compound  symmetry  system  theory  remark  result
Ir(111)-(2×2) with 0.25 ML of O in fcc sites  -  C atom (bonded to 3 H and In; one of 3 alike) of intact adsorbed InMe3, adsorption density 0.98 nm⁻²  r2SCAN on r2SCAN+rVV10 geometries  at best metastable, as a reacted form is lower  ground-state QTAIM charge of C -0.36 e; atoms-in-molecules (AIM) charge on C with the core vacancy present and its charge counted -1.21 e; screening electrons gained by the adsorbate with the core hole (Bader count, which overstates charge transfer) 0.42
SiO2(101) (α-cristobalite, single SiOH: 4.9 nm⁻²)  -  C atom (in a molecule with no bond to the surface; bonded to 3 H and Si; one of 3 alike) of intact adsorbed SiMe3(OMe), adsorption density 0.61 nm⁻²  r2SCAN on r2SCAN+rVV10 geometries  -  ground-state QTAIM charge of C -0.79 e; atoms-in-molecules (AIM) charge on C with the core vacancy present and its charge counted -1.41 e; screening electrons gained by the adsorbate with the core hole (Bader count, which overstates charge transfer) 0.04; range of initial-state C 1s core-level shifts among like atoms (max − min) 0.19 eV
clean monoclinic HfO2(-111) surface  -  C atom (in C4F5; bonded to 2 F and C) of reacted hexafluorobutadiene (split into C4F5 (on Hf and O) and F (on Hf)), adsorption density 0.76 nm⁻²  r2SCAN on r2SCAN+rVV10 geometries  other products may be lower; less sure, as electrons probably drifted into a level that the hole pulls down  atoms-in-molecules (AIM) charge on C with the core vacancy present and its charge counted 0.28 e; screening electrons gained by the adsorbate with the core hole (Bader count, which overstates charge transfer) 0.20
Ru(0001)-(2×2) with 0.25 ML of O in hcp sites  -  C atom (bonded to 3 H and C; 5.5 Å above the adsorbate-free surface's top heavy atom; one of 3 alike) of intact adsorbed Si(OEt)4, adsorption density 0.99 nm⁻²  r2SCAN on r2SCAN+rVV10 geometries  the hole is probably overscreened in this small cell; a charge-transfer final state, so the main line may lie higher  atoms-in-molecules (AIM) charge on C with the core vacancy present and its charge counted -1.19 e; screening electrons gained by the adsorbate with the core hole (Bader count, which overstates charge transfer) 0.66
clean AlN(10-10)  -  C atom (in C2H6N; bonded to 3 H and N; one of 2 alike) of reacted SiMe2(NMe2)2 (split into C4H12NSi (on Al and N) and C2H6N (on Al)), adsorption density 1.08 nm⁻²  r2SCAN on r2SCAN+rVV10 geometries  other products may be lower  ground-state QTAIM charge of C 0.38 e; atoms-in-molecules (AIM) charge on C with the core vacancy present and its charge counted -0.77 e; screening electrons gained by the adsorbate with the core hole (Bader count, which overstates charge transfer) 0.15; range of initial-state C 1s core-level shifts among like atoms (max − min) 0.16 eV
bare Mo(110) slab  -  C atom (bonded to 2 H and 2 C; 4.2 Å above the adsorbate-free surface's top heavy atom) of intact adsorbed HexSH, adsorption density 0.89 nm⁻²  r2SCAN on r2SCAN+rVV10 geometries  at best metastable, as a reacted form is lower  ground-state QTAIM charge of C 0.07 e
β-Si3N4(0001) (6.0 NH2/nm², 6.0 NH/nm²)  -  C atom (in C9H17N2Zr; bonded to H, 2 C and Zr; one of 5 alike) of the adsorbed product of the step N-H* + ZrCp(NMe2)3 → N-Zr(C5H5)(NMe2)2* + HNMe2, adsorption density 0.67 nm⁻²  r2SCAN on r2SCAN+rVV10 geometries  the product may have lower forms  ground-state QTAIM charge of C -0.15 e; atoms-in-molecules (AIM) charge on C with the core vacancy present and its charge counted -1.27 e; screening electrons gained by the adsorbate with the core hole (Bader count, which overstates charge transfer) 0.13; range of initial-state C 1s core-level shifts among like atoms (max − min) 0.14 eV
pristine α-Al2O3(0001)  -  C atom (bonded to 2 H, C and Zn, and to Al of the surface; C-C 1.54 Å, C-Zn 2.02 Å, C-surface Al 2.31 Å) of intact adsorbed ZnEt2, adsorption density 0.73 nm⁻²  r2SCAN on r2SCAN+rVV10 geometries  at best metastable, as a reacted form is lower  ground-state QTAIM charge of C -0.46 e; atoms-in-molecules (AIM) charge on C with the core vacancy present and its charge counted -1.22 e; screening electrons gained by the adsorbate with the core hole (Bader count, which overstates charge transfer) 0.17
4H-SiC  P63mc  vacancy of C next to a vacancy of C, 4H polytype, charge -2, on the C site with 4 Si at 1.89 Å, atom: C with 4 Si at 1.85 to 2.25 Å, 3.0 Å from the defect  r²SCAN  the vacancy's electrons may be shared out unevenly  C Bader charge q (ground state) -2.56 e; change in C Bader charge relative to the perfect crystal 0.17 e
unpassivated silicon (100) in the p(2×2) tilted-dimer structure  -  C atom (bonded to O and Co; one of 2 alike) of intact adsorbed Co(CO)3(NO), adsorption density 0.85 nm⁻²  r2SCAN on r2SCAN+rVV10 geometries  less sure, as electrons probably drifted into a level that the hole pulls down  atoms-in-molecules (AIM) charge on C with the core vacancy present and its charge counted 0.34 e; screening electrons gained by the adsorbate with the core hole (Bader count, which overstates charge transfer) 0.55